First-principles data

formula & space group & case & experiment & method & remark & result \\
\hline
AlNb$_{3}$PtTa$_{3}$ & R3, No. 146 & - & - & WC & - & electronic DOS in a window of about ±0.2 eV centered on the Fermi energy 1.321 states/eV per atom \\
Ta3Mo2 & Fmmm & - & - & GGA-PBEsol & - & electronic DOS in a window of about ±0.2 eV centered on the Fermi energy 0.792 states/eV per atom \\
Al$_{3}$CoCu & P3m1, No. 156 & (11$\bar{2}$0) plane strained biaxially by +2% & - & GGA-PBEsol & - & electronic DOS in a window of about ±0.2 eV centered on the Fermi energy 0.283 states/eV per atom; strain energy per atom 9.177 meV per atom; mean in-plane stress σ$_{∥}$ (positive = tensile) 5.179 GPa \\
CoHf$_{2}$NiSi$_{2}$ & R3m, No. 160 & +1% uniaxial deformation along [0001] & - & LDA & - & electronic DOS in a window of about ±0.2 eV centered on the Fermi energy 1.385 states/eV per atom; max. atomic spin moment m$_{s}$ 0.001 Bohr magnetons \\
TiMoS4 & P2/m & - & - & MS2 & - & electronic DOS in a window of about ±0.2 eV centered on the Fermi energy 0.517 states/eV per atom \\
niobium(IV) oxide (NbO$_{2}$) & I4$_{1}$/amd, No. 141 & (110) plane strained biaxially by -1.5% & - & SCAN & - & electronic DOS in a window of about ±0.2 eV centered on the Fermi energy 0.229 states/eV per atom \\
TiReS4 & P-6m2 & on the lattice of WReS4 & - & PBE+D3(BJ) & - & electronic DOS in a window of about ±0.2 eV centered on the Fermi energy 0.760 states/eV per atom; spin polarization around the Fermi energy 20.39 %; max. atomic spin moment m$_{s}$ 0.319 Bohr magnetons \\
Ba$_{3}$N & P6$_{3}$/mcm, No. 193 & +1% axial strain along [0001] at fixed cross-section & - & PBE+D3 & - & electronic DOS in a window of about ±0.2 eV centered on the Fermi energy 0.718 states/eV per atom; strain energy per atom 0.786 meV per atom; axial stress under uniaxial loading (tensile positive) 0.516 GPa \\
Cd$_{2}$SSn$_{2}$Te$_{3}$ & Pmmm, No. 47 & using the Ge$_{2}$Sn$_{2}$STe$_{3}$ cell parameters & - & GGA-PBEsol & - & electronic DOS in a window of about ±0.2 eV centered on the Fermi energy 0.223 states/eV per atom \\
MoReS$_{2}$Se$_{2}$ & - & 2D form, uniaxially strained in-plane by +1.5%, normal to a shortest lattice vector & - & rSCAN & - & electronic DOS in a window of about ±0.2 eV centered on the Fermi energy 0.444 states/eV per atom \\
Zr3Cu & Pm-3m & -1.5% uniaxial strain along [111] & - & GGA-PBE & - & electronic DOS in a window of about ±0.2 eV centered on the Fermi energy 1.251 states/eV per atom; Fermi-surface average of v$_{F}$ 2.862 10⁵ m/s \\
AuCs$_{2}$O$_{6}$Pt & Fm$\bar{3}$m, No. 225 & under 10 GPa & - & GGA-PBE & - & electronic DOS in a window of about ±0.2 eV centered on the Fermi energy 1.026 states/eV per atom \\
Si$_{4}$TaTi$_{2}$V & Pmmm, No. 47 & -1.5% uniaxial deformation along [010] & - & GGA-PBEsol & - & electronic DOS in a window of about ±0.2 eV centered on the Fermi energy 0.560 states/eV per atom; strain energy per atom 1.664 meV per atom; axial stress under uniaxial loading (tensile positive) -2.519 GPa \\
Cu & Fm-3m & - & plasma energy 8.9 eV & optB88-vdW & - & electronic DOS in a window of about ±0.2 eV centered on the Fermi energy 0.287 states/eV per atom; Fermi-surface average of v$_{F}$ 11.49 10⁵ m/s; directionally averaged bare plasma frequency 9.231 eV; ⟨ρλ⟩ (orientational average) 6.684 10⁻¹⁶ Ω m² \\
BrCsI$_{5}$PbRb & Imm2, No. 44 & - & - & r²SCAN & doubtful & electronic DOS in a window of about ±0.2 eV centered on the Fermi energy 0.259 states/eV per atom \\
MnO$_{6}$Sr$_{2}$Zr & P4/mmm, No. 123 & - & - & GGA-PBE & not the ground state; doubtful & electronic DOS in a window of about ±0.2 eV centered on the Fermi energy 0.171 states/eV per atom; spin polarization around the Fermi energy 65.24 % \\
niobium disulphide (NbS$_{2}$) & - & 2D form, -3% in-plane biaxial strain & - & GGA-PBEsol & - & electronic DOS in a window of about ±0.2 eV centered on the Fermi energy 0.618 states/eV per atom; strain energy per atom 23.63 meV per atom; mean in-plane 2D stress (positive = tensile) -3.826 N/m \\
nickeline (nickel monoarsenide) & - & - & - & GGA-PBE & - & electronic DOS in a window of about ±0.2 eV centered on the Fermi energy 0.587 states/eV per atom; Fermi-surface average of v$_{F}$ 5.587 10⁵ m/s \\
C$_{3}$Ge$_{2}$Si$_{4}$Ta & P3m1, No. 156 & under 2 GPa & - & r²SCAN & - & electronic DOS in a window of about ±0.2 eV centered on the Fermi energy 0.270 states/eV per atom \\
Ge$_{3}$IrLa & I4mm, No. 107 & - & - & GGA-PBEsol & - & electronic DOS in a window of about ±0.2 eV centered on the Fermi energy 0.293 states/eV per atom \\
TaVC2 & P-6m2 & +2% uniaxial strain along [0001], other dimensions held & - & MS2 & - & electronic DOS in a window of about ±0.2 eV centered on the Fermi energy 0.498 states/eV per atom \\
CsCl-type CuZr & - & +1% axial strain along [110] at fixed cross-section & - & LAK & - & electronic DOS in a window of about ±0.2 eV centered on the Fermi energy 1.477 states/eV per atom; Fermi-surface average of v$_{F}$ 2.698 10⁵ m/s \\
fcc elemental tin & - & +2.4% axial strain along [111] at fixed cross-section & - & PW91 & - & electronic DOS in a window of about ±0.2 eV centered on the Fermi energy 0.539 states/eV per atom; Fermi-surface average of v$_{F}$ 14.66 10⁵ m/s \\
B$_{2}$HfTi & P2$_{1}$/m, No. 11 & (001) plane strained biaxially by -0.5% & - & AM05 & - & electronic DOS in a window of about ±0.2 eV centered on the Fermi energy 0.504 states/eV per atom \\
Al$_{4}$Cu & Ccce, No. 68 & under 2.5 GPa & - & r²SCAN & - & electronic DOS in a window of about ±0.2 eV centered on the Fermi energy 0.293 states/eV per atom \\
IrNi$_{2}$RuSi$_{4}$Zr$_{2}$ & C222, No. 21 & - & - & r²SCAN & - & electronic DOS in a window of about ±0.2 eV centered on the Fermi energy 0.476 states/eV per atom \\
Al$_{2}$Sn$_{2}$Sr$_{3}$ & Immm, No. 71 & - & - & GGA-PBEsol & - & electronic DOS in a window of about ±0.2 eV centered on the Fermi energy 0.316 states/eV per atom \\
LuAuGe & P63mc & +0.5% uniaxial strain along [0001] & - & optB88-vdW & doubtful & electronic DOS in a window of about ±0.2 eV centered on the Fermi energy 0.151 states/eV per atom \\
Rb2PdAgF6 & I4/mmm & -3% uniaxial strain along [001] & - & PW91 & - & electronic DOS in a window of about ±0.2 eV centered on the Fermi energy 0.396 states/eV per atom; strain energy per atom 3.392 meV per atom; axial stress under uniaxial loading (tensile positive) -2.337 GPa \\
AuCoCu$_{2}$Sn$_{4}$ & P2/m, No. 10 & (001) plane strained biaxially by -3% & - & GGA-PBE & - & electronic DOS in a window of about ±0.2 eV centered on the Fermi energy 0.497 states/eV per atom \\
L12 Au$_{3}$Pt & - & +1% axial strain along [111] at fixed cross-section & - & RPBE & doubtful: the k-mesh, or the interpolation on it, may be too coarse & electronic DOS in a window of about ±0.2 eV centered on the Fermi energy 0.469 states/eV per atom; Fermi-surface average of v$_{F}$ 6.720 10⁵ m/s \\
YP & Fm-3m & on the lattice of YAs & - & GGA-PBE & - & electronic DOS in a window of about ±0.2 eV centered on the Fermi energy 0.095 states/eV per atom; G$_{H}$ 49.91 GPa; Young's modulus E in the Hill approximation 117.8 GPa; elastic constant C$_{11}$ 137.2 GPa; elastic constant C$_{12}$ 23.43 GPa; elastic constant C$_{44}$ 45.73 GPa \\